First-principles data

- Li6BaZn2 in P-3m1, element: Ba: PBEsol, harmonic lowest Γ-point optical phonon frequency (PBEsol, negative if imaginary) 37 cm⁻¹, PBEsol wavenumber of the highest mode at q = 0 with no LO-TO correction 389 cm⁻¹, PBEsol frequency of the softest cell-doubling mode (negative values denote imaginary modes) -6 cm⁻¹, PBEsol highest phonon frequency ω_max 404 cm⁻¹
- SrCu4Sb2 in R-3m, element: Cu: r²SCAN, with a core hole mean Cu 2p3/2 BE (with core hole) 933.17 eV, site-to-site spread in Cu 2p3/2 binding energy (max − min) 0.13 eV
- Cl3K in #61: DFT (r2SCAN) r2SCAN electronic dielectric constant 3.01
- Cu2CdB2O6 in P21/c: DFT (r2SCAN) maximum local magnetic moment 0.67 Bohr magnetons, saturation magnetic polarisation J_s 0.00 T, E(lowest non-FM order) − E(FM) -12 meV per magnetic atom
- AsGeP in #26: optB86b-vdW E_f -0.02 eV/atom
- Nb2Si in #140: isotropic Eliashberg theory in PBEsol superconducting transition temperature from isotropic Eliashberg theory 0.2 K
- AuGaZr in #187: DFT (r2SCAN) phonon-limited resistivity at room temperature along the most conductive direction (r2SCAN) 45.05 μΩ·cm, resistivity ratio of the least conductive to the most conductive direction at the r2SCAN level 2.11, ρ_ph(77 K) from Ziman's formula with r2SCAN 10.02 μΩ·cm, temperature coefficient of the phonon-limited resistivity at room temperature in r2SCAN 0.352 % per K, Drude mean free time of electrons at room temperature from the r2SCAN functional 17.6 fs, Drude plasma frequency calculated with r2SCAN 2.25 eV
- beta′-AgZn in Pm-3m: linear response in r²SCAN total EPC strength 0.39
- Ga2GeSe4 in #166: r²SCAN+D4 total magnetic moment per atom 0.00 μB per atom
- Hg9(BO3)2 in R-3: DFT-PBEsol E_f -0.78 eV/atom
- S2SrY in #166: DFT (r2SCAN) ρ 4.21 g/cm3, decomposition energy ΔE_d (compound minus competing phases) 29 meV atom⁻¹, D(E_F) 0.35 per eV per atom
- BSe3Zr4 in #160: r²SCAN, harmonic lowest zone-center optical phonon frequency from r2SCAN (imaginary modes shown as negative) 92 cm⁻¹, highest Γ-point phonon frequency without LO-TO splitting (r2SCAN) 529 cm⁻¹, lowest cell-doubling phonon frequency (r2SCAN, negative if imaginary) -40 cm⁻¹, softest unstable phonon frequency calculated with the r2SCAN functional (negative, or 0 if there is none) -40 cm⁻¹, highest lattice vibrational frequency from the r2SCAN meta-GGA 575 cm⁻¹
- Cu2NiPdSr4 in #51: DFT (r2SCAN) total magnetic moment per atom 0.00 μB per atom
- KI3Cl2 in Cmcm: r²SCAN+rVV10 total magnetic moment per atom 0.00 μB per atom
- I4OU in #87: a constant relaxation time in r²SCAN with spin-orbit coupling thermopower of the undoped material at 600 K 159 μV/K, Seebeck coefficient at 600 K and an electron concentration of 10²⁰ cm⁻³ in the constant relaxation time approximation 126 μV/K, constant-relaxation-time thermoelectric power for 10²⁰ holes/cm³ at 600 K 163 μV/K
- α-INZr in #59: vdW-DF-cx ρ 5.36 g/cm3; vs observed: density 5.31 g/cm³ (FeOCl type, X-ray density, X-ray powder diffraction)